DFT results

Q: What does DD-PBE0 on HSE06 geometries give for a Se substitutional on O in c-In₂O₃ (charge +1, spin 1/2, about C1 symmetry, nucleus: In with 6 O at 2.16 to 2.22 Å, 3.44 Å from the atom with the most spin) (remark: this charge is never the stable one; the isotropic part lacks core polarization)?
A: The isotropic part of the ¹¹⁵In hyperfine interaction is -53.6 MHz and the axial component of the ¹¹⁵In hyperfine tensor, (A∥ − a_iso)/2 is -1.16 MHz.